Calculated properties

MEAM (force field) run on tetragonal FePd (I4_1/amd), +1% biaxial strain in the (001) plane finished: lowest optical phonon frequency at Γ (imaginary shown as negative) = 139.2 cm-1
WC run on tetragonal PbZnTe2 (P-4m2) (remark: without LO-TO splitting) finished: ω_max(Γ) = 177 cm-1
rVV10+SOC run on tetragonal SnPbTe2 (P4/mmm) finished: volume per atom = 35 Å3/atom
GGA-PBEsol run on tetragonal KNa2BiO4 (I-42m) finished: volume per atom = 17 Å3/atom